DFT results

| crystal | space group | system | method | broken-bond density [per nm²] | elastic stiffness C′_33 (x′_3 along the plane normal) [GPa] |
|---|---|---|---|---|---|
| CuZn | Pm-3m, cubic | (111) cleavage, cleaved between atomic layers 0.84 Å apart, one surface Zn-terminated and the other Cu-terminated | DFT-r2SCAN | 81.3 | 283 |
| CuAu | P4/mmm, tetragonal | (100) cleavage, L1_0 structure, cleaved at an interlayer spacing of 2.01 Å, mixed Cu-Au termination on both surfaces | DFT-r2SCAN | 55.4 | 201 |